First-principles data

1. the reaction RuH(PF3)4* → Ru(PF3)4* + H* on Ru(0001): harmonic transition-state theory on r2SCAN+rVV10//rev-vdW-DF2 (remark: the same calculation in rev-vdW-DF2 missed its lab check on barriers; the barrier may be too low, as DFT didn't follow the whole path) log10 of the reverse rate constant in s⁻¹ at 300 °C, per site at unit coverages 5.6